Calculated properties

crystal & symmetry & functional & result \\
\hline
PbReO3 & Imma & r²SCAN & largest altermagnetic band splitting 0.27 eV; mean altermagnetic spin-splitting energy ⟨ΔE⟩ 0.053 eV; energy of the lowest non-altermagnetic order relative to the lowest altermagnetic order 124.6 meV per magnetic atom \\
tetragonal Ni₂FeOF₅ & P4̄2₁m & r²SCAN+U & largest altermagnetic band splitting 0.44 eV; mean altermagnetic spin-splitting energy ⟨ΔE⟩ 0.099 eV; energy of the lowest non-altermagnetic order relative to the lowest altermagnetic order 1.3 meV per magnetic atom \\
monoclinic CuFeO(AsO₄) & C2/c & r²SCAN & largest altermagnetic band splitting 0.32 eV; mean altermagnetic spin-splitting energy ⟨ΔE⟩ 0.078 eV; energy of the lowest non-altermagnetic order relative to the lowest altermagnetic order 13.4 meV per magnetic atom \\
rhombohedral MnSnO₃ & R3c & r²SCAN+rVV10 & largest altermagnetic band splitting 0.11 eV; energy of the lowest non-altermagnetic order relative to the lowest altermagnetic order 8.2 meV per magnetic atom \\
monoclinic PbFeF₅ & C2/c & r²SCAN+U & largest altermagnetic band splitting 0.31 eV; mean altermagnetic spin-splitting energy ⟨ΔE⟩ 0.091 eV; energy of the lowest non-altermagnetic order relative to the lowest altermagnetic order 0.5 meV per magnetic atom \\
tetragonal CaMnF₄ & I4/mcm & r²SCAN+U & largest altermagnetic band splitting 0.18 eV; mean altermagnetic spin-splitting energy ⟨ΔE⟩ 0.035 eV; energy of the lowest non-altermagnetic order relative to the lowest altermagnetic order 0.0 meV per magnetic atom \\
rutile MnF₂ & - & r²SCAN+U & largest altermagnetic band splitting 0.24 eV; mean altermagnetic spin-splitting energy ⟨ΔE⟩ 0.058 eV; energy of the lowest non-altermagnetic order relative to the lowest altermagnetic order 5.2 meV per magnetic atom \\
orthorhombic KCuMnF₆ & Pccm & r²SCAN & largest altermagnetic band splitting 0.42 eV; mean altermagnetic spin-splitting energy ⟨ΔE⟩ 0.128 eV; energy of the lowest non-altermagnetic order relative to the lowest altermagnetic order 6.0 meV per magnetic atom \\